Computed values

Calculations on the V_Al-Sc_Al associate in AlN (charge -1, spin 1, about Cs symmetry, nucleus: Al with 4 N at 1.87 to 1.90 Å, 1.87 Å from the atom with the most spin, mean of 2 alike) with DD-PBE0 on HSE06 geometries yield a ²⁷Al nuclear quadrupole coupling constant (NQCC) of 3.56 MHz and an integrated spin magnetization in the atom's Voronoi volume of 0.000 electrons.